We ran SevenNet-0 (machine-learned potential) on MoSiC<sub>2</sub> in P-4m2, No. 115 (at 2.5 GPa) (remark: without LO-TO splitting) and found that its highest phonon wavenumber at q = 0 (without LO–TO splitting) is 697 cm-1.
When CrBiTe2 in R-3m (at 3 GPa) is calculated with PBEsol, the relative volume change is -6.373 %.
We ran WC on ordered Ba<sub>0.5</sub>Sr<sub>0.5</sub>FeO<sub>3</sub> in P4/mmm, No. 123 (spins 120° spiral) and found that its calculated band gap E<sub>g</sub> is 0.00 eV.
We ran r2SCAN on PbNa<sub>2</sub>Br<sub>4</sub> in C2/m, No. 12 and found that its heat of formation is -1.53 eV/atom.
When Ge<sub>3</sub>Si<sub>2</sub>C in Cm, No. 8 (+1% biaxial strain in the (001) plane) is calculated with GFN1-xTB (tight binding) (remark: doubtful: the gap is so narrow that the bands may be crossed or inverted), the calculated smallest direct gap is 0.202 eV.
We ran SevenNet-0 (machine-learned potential) on CdAuLa<sub>2</sub>Si<sub>2</sub> in P-6m2, No. 187 and found that its atomic volume is 24.6 Å^3/atom.
When PbTi<sub>3</sub> in Cmcm, No. 63 is calculated with r2SCAN, the heat of formation is -0.13 eV/atom.
We ran PBEsol on IrFeLaSi<sub>2</sub> in C2, No. 5 and found that its atomic volume is 16.5 Å^3/atom.
We ran PBEsol+DMFT on ScRhPb in Pnma and found that its largest long-lived d-shell local moment in the paramagnetic state is 0.049 μB, its maximum equal-time d-shell moment is 1.177 μB and its QP mass enhancement is 1.044.
When C<sub>8</sub>H<sub>4</sub>N<sub>2</sub>S<sub>2</sub> in P2<sub>1</sub>/c, No. 14 (at 2 GPa) is calculated with HSE06+D3(BJ), the calculated band gap E<sub>g</sub> is 3.58 eV.
When Ni<sub>2</sub>SnSeS<sub>2</sub> in C2/m, No. 12 is calculated with PET-OMat-S (machine-learned potential), the heat of formation is -0.35 eV/atom.
When Co<sub>2</sub>IrZr<sub>3</sub> in P-3m1, No. 164 is calculated with PBEsol, the magnetization M is 0.31 Bohr magnetons per atom.